First-principles data

crystal; case; theory; remark; result
a-HfO2-coated WSe2 monolayer; mean line of the regular O atoms inside the amorphous HfO2 in a stack; r2SCAN ΔSCF on HSE06+D3(BJ) geometries; one small model of the interface; core-level O 1s binding energy (from the valence band maximum of monolayer WSe2, calibrated to one measured line) 529.91 eV
isolated neutral Si–Os diatomic system; lowest electronic state found, spin-unrestricted; scalar-relativistic r2SCAN; -; "mean-square total spin ⟨S²⟩ at a distance of 0.25 Å 0.00; mean-square total spin ⟨S²⟩ at a distance of 0.3 Å 2.01; mean-square total spin ⟨S²⟩ at a distance of 0.35 Å 2.01; mean-square total spin ⟨S²⟩ at a distance of 0.4 Å 0.00; mean-square total spin ⟨S²⟩ at a distance of 0.45 Å 0.00; mean-square total spin ⟨S²⟩ at a distance of 0.5 Å 0.00"
reaction Ru(Me-amd)* → Ru(CH3NC(CH3)NCH2)* + H* on Al-terminated RuAl(100); Me-amd: N,N'-dimethylacetamidinate; optB88-vdW//rev-vdW-DF2; "the same calculation in rev-vdW-DF2 missed its lab check; the barrier may be too low, as DFT didn't follow the whole path"; E_TS − E_IS, with the adsorbed reactant as initial state 1.03 eV
Σ59 (7-13)[11-2] symmetric tilt grain boundary in fcc Ir; -; PBEsol+SOC + Landauer transport; the same calculation in r2SCAN missed its lab check; "RA 0.654 fΩ m²; mean electron reflection probability 56.1 %; specific Landauer conductance (per unit area) 0.8576 ×10¹⁵ S/m²"